Computed values

crystal  space group  case  method  remark  substitution energy [eV]
ScAlCO  R-3m  phosphorus substituting for carbon (P_C), substituted fraction x = 1/8  PET-OMAD-S (machine-learned potential)  -  -0.1
WTi3C4  R-3m  magnesium substituting for titanium (Mg_Ti) (site 2 of 2), substituted fraction x = 1/12  DFT (PBE)  -  3.8
Ge2Si  P2_1/m  boron substituting for silicon (B_Si), substituted fraction x = 1/8  DFT-LDA  doubtful  0.7
ordered W0.5Mo0.5O3  Pm  tantalum substituting for tungsten (Ta_W), substituted fraction x = 1/4  r2SCAN meta-GGA  doubtful: it includes the strain energy of another functional's geometry  -0.2
Ge2SbAlTe5  P3m1  Zn substituting for Al, 1 in 4  MACE-MPA-0 (machine-learned potential)  doubtful: it includes the strain energy of another functional's geometry  0.2
MgAl2O4 (magnesium aluminium oxide)  R3m  fluorine substituting for oxygen (F_O) (site 2 of 4), substituted fraction x = 1/16  DFT (PBE)  -  2.6
CSi7  Amm2  P substituting for C, 1 in 4  PET-OMat-S (machine-learned potential)  -  -1.8
γ-tin difluoride  -  antimony substituting for tin (Sb_Sn), substituted fraction x = 1/8  revPBE  doubtful: it includes the strain energy of another functional's geometry  2.3
Ge3Si  P-4m2  Ga substituting for Si, 1 in 16  DFT (PBEsol)  doubtful  0.0
La2AgCuSi2  P-6m2  In substituting for Ag, 1 in 4  DFT (PBEsol)  -  -0.2
cinnabar (mercury(II) sulfide)  -  selenium substituting for sulfur (Se_S), substituted fraction x = 1/12  PET-OMat-S+D3(BJ) (machine-learned potential)  -  0.1
ordered Ga0.25Al0.75N  Cm  germanium substituting for gallium (Ge_Ga) (site 1 of 2), substituted fraction x = 1/4  PET-OMat-S (machine-learned potential)  -  1.4
FeSi-type ruthenium monosilicide  -  germanium substituting for silicon (Ge_Si), substituted fraction x = 1/16  r2SCAN meta-GGA  -  0.9
SiSn  P1  Al substituting for Si (site 4 of 4), 1 in 16  DFT-LDA  -  -0.1
Pt2SSe2Te  -  indium substituting for platinum (In_Pt) (next to 3 Se and 3 Te) in a sheet, substituted fraction x = 1/8  DFT-LDA  doubtful: it includes the strain energy of another functional's geometry  0.0
Ti5Si3  P63/mcm  Ga substituting for Si, 1 in 12  PET-MAD-S 1.6 (machine-learned potential)  -  0.9
HfZr2TaS8  -  lutetium substituting for zirconium (Lu_Zr) (site 1 of 2) in a sheet, substituted fraction x = 1/4  r2SCAN meta-GGA  -  -0.8
fluorite-type gold dialuminide  -  copper substituting for gold (Cu_Au), substituted fraction x = 1/16  r2SCAN meta-GGA  -  0.9
Al3NPAs  P3m1  silicon substituting for phosphorus (Si_P), substituted fraction x = 1/4  LAK  doubtful: it includes the strain energy of another functional's geometry  2.9
ordered In0.375Al0.625Sb  Pm  arsenic substituting for antimony (As_Sb) (site 4 of 8), substituted fraction x = 1/16  SevenNet-0 (machine-learned potential)  -  -0.3
CaNiZnP2  I-4m2  platinum substituting for nickel (Pt_Ni), substituted fraction x = 1/5  DFT (PBEsol)  -  -0.1
IrSi (iridium monosilicide)  P2_13  iron substituting for iridium (Fe_Ir), substituted fraction x = 1/16  TPSS  doubtful: it includes the strain energy of another functional's geometry  0.6
Al4PAs3  R3m  Sn substituting for Al (site 1 of 4), under +3% of biaxial strain in the (0001) plane ({111} on the underlying cubic axes), 1 in 16  PET-OMat-S (machine-learned potential)  -  1.2
WMoSe2Te2  P-6m2  sulfur substituting for tellurium (S_Te), substituted fraction x = 1/8  rev-vdW-DF2  -  -1.3
Ruddlesden-Popper Ba2ZrO4  -  bismuth substituting for zirconium (Bi_Zr), substituted fraction x = 1/5  DFT (PBEsol)  -  8.0
Se  P3121  Cl substituting for Se, under -2.25% of biaxial strain in the (0001) plane, 1 in 27  DFT (PBE)  doubtful: it includes the strain energy of another functional's geometry  0.4
WTaTe4  P-6m2  vanadium substituting for tantalum, substituted fraction x = 1/4  MACE-MPA-0 (machine-learned potential)  doubtful: it includes the strain energy of another functional's geometry  0.4
NbMoN2  P-6m2  tungsten substituting for molybdenum (W_Mo), substituted fraction x = 1/9  r²SCAN+rVV10  -  0.4
vacancy-ordered double perovskite Rb2SnBr6  Fm-3m  K substituting for Rb, 1 in 8  PET-MAD-S 1.6 (machine-learned potential)  -  0.2
Hf4TiC2N3  Cm  tantalum substituting for hafnium (Ta_Hf) (site 2 of 4), substituted fraction x = 1/12  DFT (PBEsol)  -  0.4
rutile VO2  P42/mnm  W substituting for V, under +1.6% of biaxial strain in the (001) plane, 1 in 8  WC  doubtful: it includes the strain energy of another functional's geometry  0.9
RuTe2 (ruthenium ditelluride)  Pa-3  iodine substituting for tellurium (I_Te), substituted fraction x = 1/16  r2SCAN meta-GGA  -  0.9